Simulation summary

We ran r2SCAN meta-GGA on W$_{4}$AlB (I422) and found that its electronic DOS in a window of about ±0.4 eV centered on the Fermi energy is 0.552 states/eV per atom, its highest Γ-point phonon frequency of the simulation cell is 521.6 1/cm and its excess enthalpy over a mechanical mixture of I4/mcm W$_{2}$B and I4/mcm W$_{2}$Al is 104.1 meV atom⁻¹.

When Rb$_{3}$Na$_{2}$I$_{5}$ (Immm) is calculated with HSE06 hybrid DFT, the computed E$_{g}$ is 4.34 eV.

When Ag$_{10}$SiGe (Imm2) is calculated with AM05 (remark: doubtful: it includes the strain energy of another functional's geometry), the excess enthalpy over a mechanical mixture of P$\bar{6}$2m Ag$_{5}$Si and P$\bar{6}$2m Ag$_{5}$Ge is 0.650 meV atom⁻¹.

When HfZr$_{3}$Ag$_{8}$ (Immm) is calculated with HSE06 hybrid DFT, the electronic DOS in a window of about ±0.4 eV centered on the Fermi energy is 0.370 states/eV per atom.

We ran r2SCAN meta-GGA on NaLa$_{2}$TaS$_{5}$O (P1) and found that its volume per atom is 22.4 Å^3/atom.

When KTlCu$_{4}$Nb$_{2}$S$_{8}$ (Pm) (-1% isotropic strain within the (100) plane) is calculated with HSE06 hybrid DFT, the computed E$_{g}$ is 2.47 eV.

When AgPd (P4/mmm) ((3,3) superlattice) is calculated with r2SCAN+rVV10, the electronic DOS in a window of about ±0.4 eV centered on the Fermi energy is 0.847 states/eV per atom, the directionally averaged bare plasma frequency is 5.529 eV, the intraband plasma energy for polarisation parallel to the basal plane is 5.861 eV, the bare c-axis plasma frequency ω$_{p}$,c is 4.795 eV, the directionally averaged resistivity–mean free path product is 9.402 10⁻¹⁶ Ω m² and the product of resistivity and electron mean free path in the ab plane is 7.979 10⁻¹⁶ Ω m².

When YGaH6 (R-3m) (-1% biaxial strain in the (0001) plane) is calculated with HSE06 hybrid DFT, the volume per atom is 8.4 Å^3/atom.

We ran PET-MAD-S 1.6 (machine-learned potential) on NbSi$_{3}$CGe$_{3}$ (Pmm2) and found that its lowest ω$_{opt}$(Γ) (< 0 if imaginary) is 87.74 1/cm.

When LuCo$_{2}$B$_{2}$ (Fddd) is calculated with DFT (PBEsol), the θ$_{D}$ from the mean sound velocity is 369.5 K.

When AuIn$_{2}$ (Fm$\bar{3}$m) (under uniaxial strain of -0.8% in the [111] direction) is calculated with PET-OMAD-S (machine-learned potential), the strain energy E$_{s}$ is 0.230 meV atom⁻¹ and the stress along the uniaxial loading direction (positive for tension) is -0.398 GPa.

We ran r2SCAN meta-GGA on Zn$_{3}$TeS$_{2}$ (I2$_{1}$2$_{1}$2$_{1}$) (remark: without LO-TO splitting) and found that its highest optical phonon frequency at Γ is 323 1/cm.

We ran r2SCAN meta-GGA on MgCdSn2P4 (I-4) and found that its lowest ω$_{opt}$(Γ) (< 0 if imaginary) is 72.54 1/cm, its average ε$_{∞}$ is 9.223 and its n$_{∞}$ (orientational average) is 3.037.

When BaTl2S2Se2 (Cccm) is calculated with DFT (PBEsol) (remark: doubtful), the average ε$_{∞}$ is 8.035 and the n$_{∞}$ (orientational average) is 2.835.

We ran DFT-LDA on dinickel silicide (Fm$\bar{3}$m) (in the Ir$_{2}$Si lattice) and found that its total magnetic moment per atom is 0.00 Bohr magnetons per atom.

We ran r2SCAN meta-GGA on Ga$_{6}$N$_{2}$P$_{3}$As (P3m1) (+3% isotropic strain within the (0001) plane) and found that its (0001) out-of-plane strain is -1.221 %.

When MgHgO$_{2}$ (R$\bar{3}$m) is calculated with r2SCAN meta-GGA, the K$_{0}$ is 109 GPa.

We ran DFT (PBEsol) on CaTiNbIr$_{2}$ (I$\bar{4}$m2) and found that its C$_{33}$ is 223.5 GPa, its C$_{44}$ is 42.46 GPa, its directionally averaged bare plasma frequency is 3.248 eV, its intraband plasma energy for polarisation parallel to the basal plane is 3.220 eV, its bare c-axis plasma frequency ω$_{p}$,c is 3.303 eV and its directionally averaged resistivity–mean free path product is 17.52 10⁻¹⁶ Ω m².

We ran r2SCAN meta-GGA on copper metaborate (C2/c) (remark: not the ground state; without LO-TO splitting) and found that its highest optical phonon frequency at Γ is 1131 1/cm.

When Li$_{2}$Ga$_{2}$STe$_{3}$ (C2) is calculated with DFT (PBEsol), the lowest ω$_{opt}$(Γ) (< 0 if imaginary) is 52.85 1/cm, the average ε$_{∞}$ is 7.254 and the n$_{∞}$ (orientational average) is 2.693.

We ran OFR2 on TaPt3 (Pm-3m) and found that its formation energy per atom is -0.54 eV atom⁻¹.

When Sn$_{7}$Si$_{9}$ (R3m) is calculated with DFT (PBEsol), the θ$_{D}$ from the mean sound velocity is 296.6 K.

We ran DFT (PBEsol) on HfTaCS (P$\bar{6}$m2) (remark: without LO-TO splitting) and found that its highest optical phonon frequency at Γ is 660 1/cm.

When Ti$_{3}$WRu$_{2}$ (P4/mmm) is calculated with HISS, the volume per atom is 14.7 Å^3/atom.